rhombohedral indium(III) bromide [#148], point defect Zn_In / DD-RSH-CAM (remark: further charges may be stable) / (+/-) transition level above the valence band: 1.65 eV / (+/-) transition level below the conduction band: 3.43 eV
monoclinic yttrium disilicate [#11], point defect Mg_Y / r2SCAN with HSE06 band edges (remark: further charges may be stable) / spectral width of the emission at T = 300 K (e⁻ capture, initial q = 0): 0.79 eV
Ba2YMoO6 [P-1], (001) surface, ending in YMoO4 over O and, on the other side, ending in O over 2 Ba / r2SCAN+U / average surface energy: 1.01 J/m2 / mean surface stress (fxx + fyy)/2 (tension positive): 0.6 N/m
tetragonal AuPt₃Mg₄ (101) surface [#123], terminated by Pt over Mg and Au / DFT-r2SCAN / work function φ: 4.03 eV
orthorhombic TaSr₂N₃ [#36], point defect W_Ta / DD-RSH-CAM (remark: further charges may be stable) / (+/0) donor level above the valence band: 3.42 eV / (+/0) donor level below the conduction band: 0.46 eV / (0/-) acceptor level above the valence band: 3.82 eV / (0/-) acceptor level below the conduction band: 0.05 eV
triclinic Rb₂Sb₂Se₃S [#1], point defect F_Se, site at 0.8 0.63 0.46, multiplicity 1, Wyckoff letter a / r2SCAN+rVV10 with HSE06 band edges / (+/-) transition level above the valence band: 1.38 eV / (+/-) transition level below the conduction band: 0.77 eV
orthorhombic yttrium scandate [#73], point defect Yᵢ / r2SCAN with HSE06 band edges / unpaired electron count at charge -3: 0.00
4H-silicon carbide [#186], As_Si-Si_C complex / DFT-HSE06 (remark: As_Si–Si_C can rearrange into a lower defect) / magnetic moment (q = -1): 0 Bohr magnetons
monoclinic CoFe₇ (001) surface [#12], terminated by Fe over Fe and Co and, on the other side, terminated by Fe over Fe, Fe, Fe, Fe and Co / DFT-r2SCAN / average surface energy: 2.67 J/m2 / mean surface stress (fxx + fyy)/2 (tension positive): 2.9 N/m
wurtzite ZnO [P63mc], S on O's site next to Si on Zn's site / PBE0 / E_bind (> 0 is attractive) for (S_O–Si_Zn)²⁺ from S_O⁰ + Si_Zn²⁺: -0.64 eV
monoclinic VZrO₄ [#13] / r2SCAN+U / magnetic moment per atom: 0.00 Bohr magnetons per atom
TiVInC [P-3m1], (10-11) surface, ending in half a plane of Ti over half a plane of C, In, V, half a plane of Ti and C / DFT-r2SCAN / surface energy σ: 1.93 J/m2
CrCoPt2 [P4/mmm], (001) surface, ending in 2 Pt over CrCo / DFT-r2SCAN / work function φ: 5.07 eV
orthorhombic NiMgSc (001) surface [#63], terminated by a half-occupied layer of NiMgSc over NiMgSc / DFT-r2SCAN / outward shift δz of outer Mg atoms with respect to mid-slab: -0.15 angstrom / outward shift δz of outer Ni atoms with respect to mid-slab: 0.03 angstrom / outward shift δz of outer Sc atoms with respect to mid-slab: -0.01 angstrom
baddeleyite-type tantalum oxynitride, point defect F_O / DFT-HSE06 / (+/0) donor level above the valence band: 3.13 eV / (+/0) donor level below the conduction band: 0.02 eV
rhombohedral NdTlTe₂ (101̄4) surface [#166], terminated by Te over TlNd, from the bulk band edges / DFT-HSE06 (remark: 4f levels left out) / ionization potential: 4.16 eV
rhombohedral AlCdSbTe [#160], point defect O_Sb / r2SCAN+rVV10 with HSE06 band edges / (+/-) transition level above the valence band: 0.66 eV / (+/-) transition level below the conduction band: 1.12 eV
tetragonal Rh₂YGeSi (101) surface [#107], terminated by Y over Rh / DFT-r2SCAN / work function φ: 2.71 eV
MgCrO4 [Cmcm], (110) surface, ending in O over Cr and 2 O, from the bulk band edges / DFT-HSE06 / ionization potential: 10.71 eV
Sc₂S₂.₂₅Se₀.₇₅ [#70], chemically disordered alloy / DFT-HSE06 / theoretical bandgap: 1.79 eV
tetragonal MnTa₅ (001) surface [#123], terminated by Ta over Ta and Ta and, on the other side, terminated by Ta over Ta and Mn / DFT-r2SCAN / average surface energy: 3.05 J/m2 / mean surface stress (fxx + fyy)/2 (tension positive): 4.2 N/m
hexagonal Al₃Ba₁₀Ge₇ (101̄0) surface [#193], terminated by 2 Ge over 2 Ba / DFT-r2SCAN / mean of the two principal surface stresses (tension positive): 0.0 N/m
paratellurite (tellurium dioxide), point defect S_O / r2SCAN with HSE06 band edges (remark: further charges may be stable) / (4+/0) transition level above the valence band: 1.37 eV / (4+/0) transition level below the conduction band: 2.79 eV / (0/2-) transition level above the valence band: 3.48 eV / (0/2-) transition level below the conduction band: 0.67 eV
akimotoite (magnesium metasilicate) [#148], point defect V_Si / r2SCAN with HSE06 band edges (remark: further charges may be stable) / ZPL energy for electron capture by the -3 charge state: 3.06 eV / lattice relaxation energy for electron capture by the -3 charge state: 1.54 eV / average vibrational quantum for electron capture by a centre of charge -3: 82 meV / lower limit of the Huang-Rhys parameter for electron capture at q = -3: 18.9 / classical barrier for nonradiative electron capture in the -3 charge state: 0.37 eV / PL band maximum ħω_max for radiative capture of a CBM electron in charge state -3: 1.52 eV
cubic SnNi₄U (111) surface [#216], terminated by 3 Ni over U and, on the other side, terminated by Sn over Ni / DFT-r2SCAN / average surface energy: 1.56 J/m2 / mean surface stress (fxx + fyy)/2 (tension positive): 1.7 N/m
tetragonal Ga₂SiTe (101) surface [#122], terminated by a half-occupied layer of Ga over Te, from the bulk band edges / DFT-HSE06 / electron affinity χ: 3.46 eV
rhombohedral rubidium zirconium phosphate [#167], point defect V_Rb / r2SCAN with HSE06 band edges (remark: further charges may be stable) / ZPL energy for electron capture by the 0 charge state: 5.12 eV / lattice relaxation energy for electron capture by the 0 charge state: 1.46 eV / average vibrational quantum for electron capture by a centre of charge 0: 77 meV / lower limit of the Huang-Rhys parameter for electron capture at q = 0: 19.0 / classical barrier for nonradiative electron capture in the 0 charge state: 2.29 eV / PL band maximum ħω_max for radiative capture of a CBM electron in charge state 0: 3.66 eV
litidionite (CuNaKSi₄O₁₀), (011̄) surface, terminated by a half-occupied layer of O over Si, O, a half-occupied layer of O and O / DFT-r2SCAN / occupied surface-state energy relative to the VBM: 0.24 eV / energy of the lowest unoccupied surface state below the CBM: 0.74 eV / mean of the two principal surface stresses (tension positive): 0.6 N/m
monoclinic BaAs₂ [#7], point defect Te_As, under growth conditions most conducive to the defect, on the 2a site at (0.9, 0.35, 0.71) / r2SCAN+rVV10 with HSE06 band edges / midgap formation energy: 1.71 eV
Zr2WO4(PO4)2 [Pbcn], Co on Zr's site / DFT-HSE06 (remark: further charges may be stable) / (+/0) donor level above the valence band: 0.52 eV / (+/0) donor level below the conduction band: 4.75 eV / (0/-) acceptor level above the valence band: 0.76 eV / (0/-) acceptor level below the conduction band: 4.52 eV / (-/2-) double acceptor level above the valence band: 2.92 eV / (-/2-) double acceptor level below the conduction band: 2.36 eV
rhombohedral Ga₃O₇P [#160], point defect Si_Ga, at the defect's most favorable μ limit / r2SCAN with HSE06 band edges / E_form at the VBM (q = +1): -2.62 eV / E_form at the VBM (q = 0): 2.75 eV / E_form at the VBM (q = -1): 8.66 eV
trigonal mercury telluride [#154], small hole polaron / r2SCAN+rVV10 (remark: no self-trapped carrier was found) / self-trapping energy: 0.00 eV